SbCl₄F (#82) by HSE06 => HSE06 Fermi surface complexity factor for electrons 1.1, HSE06 electron effective mass along the lightest direction 0.40 m₀, HSE06 conduction-band effective mass in the heavy-mass direction 1.03 m₀, HSE06 minimum direct CB1–CB2 splitting near the CBM 1 eV, assured electron Fermi-surface complexity factor Nv*K* at the HSE06 level 1.1, assured conduction-band density of states effective mass at the HSE06 level 0.70 m₀
chalcopyrite zinc silicon arsenide by HSE06 => HSE06 Fermi surface complexity factor for electrons 2, HSE06 electron effective mass along the lightest direction 0.30 m₀, HSE06 conduction-band effective mass in the heavy-mass direction 0.55 m₀, HSE06 minimum direct CB1–CB2 splitting near the CBM 0.15 eV, assured electron Fermi-surface complexity factor Nv*K* at the HSE06 level 1.3, assured conduction-band density of states effective mass at the HSE06 level 0.43 m₀
Ag₂InBSe₄ (#82) by HSE06 => HSE06 Fermi surface complexity factor for electrons 0.9, HSE06 electron effective mass along the lightest direction 0.14 m₀, HSE06 conduction-band effective mass in the heavy-mass direction 0.14 m₀, HSE06 minimum direct CB1–CB2 splitting near the CBM 1.55 eV, assured electron Fermi-surface complexity factor Nv*K* at the HSE06 level 0.9, assured conduction-band density of states effective mass at the HSE06 level 0.13 m₀
silver aluminium telluride (#122) by HSE06 => HSE06 Fermi surface complexity factor for electrons 0.9, HSE06 electron effective mass along the lightest direction 0.15 m₀, HSE06 conduction-band effective mass in the heavy-mass direction 0.15 m₀, HSE06 minimum direct CB1–CB2 splitting near the CBM 0.46 eV, assured electron Fermi-surface complexity factor Nv*K* at the HSE06 level 0.9, assured conduction-band density of states effective mass at the HSE06 level 0.15 m₀
TlIn₂GaTe₄ (#23) by HSE06 => HSE06 Fermi surface complexity factor for electrons 1.5, HSE06 electron effective mass along the lightest direction 0.44 m₀, HSE06 conduction-band effective mass in the heavy-mass direction 0.92 m₀, HSE06 minimum direct CB1–CB2 splitting near the CBM 0.81 eV, assured electron Fermi-surface complexity factor Nv*K* at the HSE06 level 1.4, assured conduction-band density of states effective mass at the HSE06 level 0.60 m₀
In₂Sn₃S₇ (#11) by HSE06 => HSE06 Fermi surface complexity factor for electrons 3.6, HSE06 electron effective mass along the lightest direction 0.46 m₀, HSE06 conduction-band effective mass in the heavy-mass direction 1.10 m₀, HSE06 minimum direct CB1–CB2 splitting near the CBM 0.00 eV, assured electron Fermi-surface complexity factor Nv*K* at the HSE06 level 1.9, assured conduction-band density of states effective mass at the HSE06 level 0.80 m₀
ZnSb₂F₈ (#12) by HSE06 => HSE06 Fermi surface complexity factor for electrons 3.2, HSE06 electron effective mass along the lightest direction 0.735 m₀, HSE06 conduction-band effective mass in the heavy-mass direction 3.86 m₀, HSE06 minimum direct CB1–CB2 splitting near the CBM 0.17 eV, assured electron Fermi-surface complexity factor Nv*K* at the HSE06 level 2.9, assured conduction-band density of states effective mass at the HSE06 level 2.46 m₀
Zn3Ga2Se6 (R3) by HSE06 => HSE06 Fermi surface complexity factor for electrons 0.9, HSE06 electron effective mass along the lightest direction 0.17 m₀, HSE06 conduction-band effective mass in the heavy-mass direction 0.20 m₀, HSE06 minimum direct CB1–CB2 splitting near the CBM 0.91 eV, assured electron Fermi-surface complexity factor Nv*K* at the HSE06 level 0.9, assured conduction-band density of states effective mass at the HSE06 level 0.18 m₀
thallium chloroplatinate (#225) by HSE06 => HSE06 Fermi surface complexity factor for electrons 2.8, HSE06 electron effective mass along the lightest direction 0.634 m₀, HSE06 conduction-band effective mass in the heavy-mass direction 0.63 m₀, HSE06 minimum direct CB1–CB2 splitting near the CBM 1 eV, assured electron Fermi-surface complexity factor Nv*K* at the HSE06 level 2.8, assured conduction-band density of states effective mass at the HSE06 level 1.27 m₀
smirnite (Bi₂O₂(TeO₃)) by HSE06 => HSE06 Fermi surface complexity factor for electrons 1.3, HSE06 electron effective mass along the lightest direction 0.54 m₀, HSE06 conduction-band effective mass in the heavy-mass direction 4.91 m₀, HSE06 minimum direct CB1–CB2 splitting near the CBM 0.61 eV, assured electron Fermi-surface complexity factor Nv*K* at the HSE06 level 1.3, assured conduction-band density of states effective mass at the HSE06 level 1.09 m₀
LuBiO3 (R3c) by HSE06 => HSE06 Fermi surface complexity factor for electrons 2.7, HSE06 electron effective mass along the lightest direction 0.89 m₀, HSE06 conduction-band effective mass in the heavy-mass direction 0.90 m₀, HSE06 minimum direct CB1–CB2 splitting near the CBM 0.27 eV, assured electron Fermi-surface complexity factor Nv*K* at the HSE06 level 2.7, assured conduction-band density of states effective mass at the HSE06 level 1.71 m₀
BaAu2GeSe4 (I222) by HSE06 => HSE06 Fermi surface complexity factor for electrons 1, HSE06 electron effective mass along the lightest direction 0.37 m₀, HSE06 conduction-band effective mass in the heavy-mass direction 0.55 m₀, HSE06 minimum direct CB1–CB2 splitting near the CBM 1.47 eV, assured electron Fermi-surface complexity factor Nv*K* at the HSE06 level 1, assured conduction-band density of states effective mass at the HSE06 level 0.44 m₀
RhSbTe (#198) by HSE06 => HSE06 Fermi surface complexity factor for electrons 2.4, HSE06 electron effective mass along the lightest direction 1.24 m₀, HSE06 conduction-band effective mass in the heavy-mass direction 1.24 m₀, HSE06 minimum direct CB1–CB2 splitting near the CBM 0.00 eV, assured electron Fermi-surface complexity factor Nv*K* at the HSE06 level 2.4, assured conduction-band density of states effective mass at the HSE06 level 2.20 m₀
AgFeCl₅ (#15) by HSE06 (remark: without spin-orbit coupling) => HSE06 Fermi surface complexity factor for electrons 4.5, HSE06 electron effective mass along the lightest direction 0.55 m₀, HSE06 conduction-band effective mass in the heavy-mass direction 48.62 m₀, HSE06 minimum direct CB1–CB2 splitting near the CBM 0.24 eV, assured electron Fermi-surface complexity factor Nv*K* at the HSE06 level 2.9, assured conduction-band density of states effective mass at the HSE06 level 1.73 m₀
copper barium tin sulfide (#152) by HSE06 => HSE06 Fermi surface complexity factor for electrons 0.9, HSE06 electron effective mass along the lightest direction 0.23 m₀, HSE06 conduction-band effective mass in the heavy-mass direction 0.24 m₀, HSE06 minimum direct CB1–CB2 splitting near the CBM 0.71 eV, assured electron Fermi-surface complexity factor Nv*K* at the HSE06 level 0.9, assured conduction-band density of states effective mass at the HSE06 level 0.22 m₀
chalcopyrite silver aluminium selenide by HSE06 => HSE06 Fermi surface complexity factor for electrons 1, HSE06 electron effective mass along the lightest direction 0.17 m₀, HSE06 conduction-band effective mass in the heavy-mass direction 0.18 m₀, HSE06 minimum direct CB1–CB2 splitting near the CBM 0.95 eV, assured electron Fermi-surface complexity factor Nv*K* at the HSE06 level 1, assured conduction-band density of states effective mass at the HSE06 level 0.17 m₀